Compound  Space group  Method  Debye temperature from elastic constants [K]
Al2 Ga1 S2 Te2  Pm, no. 6  PET-OMat-S (machine-learned potential)  208.8
Al2 Co1 Ru1  P4/mmm, no. 123  GGA-PBE  576.2
MgCdCaO3  C2/m  SevenNet-0 (machine-learned potential)  387.4
CuAu-ordered GaSb0.5As0.5  P-4m2, no. 115  PET-MAD-S 1.6 (machine-learned potential)  284.1
Ge1 N8 Si4 Zr1  Pm, no. 6  GFN1-xTB (tight binding)  519.3
C5 N1 Nb3 Ta3  C2, no. 5  PET-OMat-S (machine-learned potential)  527.0
Al1 As4 Ga1 In2  Cm, no. 8  PET-OMAD-S (machine-learned potential)  269.0
Mo1 Ru3 Si4  P-6m2, no. 187  PET-OMat-S (machine-learned potential)  494.4
In2Ga3As5  C2  MACE-MPA-0 (machine-learned potential)  247.6
C6 Si5 Sn1  Cm, no. 8  PET-OMAD-S (machine-learned potential)  870.9
Ba2 O6 Ru1 Zr1  Fm-3m, no. 225  MACE-MPA-0 (machine-learned potential)  482.1
ordered PbSe0.5S0.5  P4/mmm, no. 123  rVV10+SOC  204.0